Q: What does r2SCAN+rVV10 give for Hg3BeTe4 (space group I-42m)?
A: The first moment of the normalized mercury partial phonon density of states is 60 cm^-1, the first moment of the normalized beryllium partial phonon density of states is 404 cm^-1 and the first moment of the normalized tellurium partial phonon density of states is 112 cm^-1.

Task: estimate the r2SCAN meta-GGA result for Ba7In(BO3)6 (space group R-3).
Answer: mean phonon frequency 424 cm^-1, Debye temperature from the mean phonon frequency 813 K, largest gap in the vibrational density of states (VDOS) 235 cm^-1, ZPE 78.8 meV/atom and specific heat capacity at constant volume cV (T = 298 K) 0.398 kJ/(kg K)

Q: What does r2SCAN+U give for AgNiInF6 (space group P-31c)?
A: The first moment of the normalized silver partial phonon density of states is 83 cm^-1, the first moment of the normalized nickel partial phonon density of states is 231 cm^-1, the first moment of the normalized indium partial phonon density of states is 175 cm^-1 and the first moment of the normalized fluorine partial phonon density of states is 289 cm^-1.

Task: estimate the r2SCAN+rVV10 result for CsHoS2 (space group R-3m).
Answer: first moment of the normalized cesium partial phonon density of states 67 cm^-1, first moment of the normalized holmium partial phonon density of states 106 cm^-1 and first moment of the normalized sulfur partial phonon density of states 222 cm^-1

Q: What does r2SCAN meta-GGA give for K3O(NO2) (space group I4cm)?
A: The first moment of the normalized potassium partial phonon density of states is 116 cm^-1, the first moment of the normalized nitrogen partial phonon density of states is 596 cm^-1 and the first moment of the normalized oxygen partial phonon density of states is 334 cm^-1.

Task: estimate the r2SCAN+U result for CaNi2O4 (space group P2/c).
Answer: first moment of the normalized calcium partial phonon density of states 222 cm^-1, first moment of the normalized nickel partial phonon density of states 306 cm^-1 and first moment of the normalized oxygen partial phonon density of states 445 cm^-1

Task: estimate the r2SCAN meta-GGA result for Ta4Ni2C (space group Fd-3m).
Answer: first moment of the normalized tantalum partial phonon density of states 139 cm^-1, first moment of the normalized nickel partial phonon density of states 191 cm^-1 and first moment of the normalized carbon partial phonon density of states 658 cm^-1

Task: estimate the r2SCAN+rVV10 result for CrH2C4PO4 (space group Cmce).
Answer: first moment of the normalized chromium partial phonon density of states 394 cm^-1, first moment of the normalized hydrogen partial phonon density of states 1279 cm^-1, first moment of the normalized carbon partial phonon density of states 759 cm^-1, first moment of the normalized phosphorus partial phonon density of states 313 cm^-1 and first moment of the normalized oxygen partial phonon density of states 458 cm^-1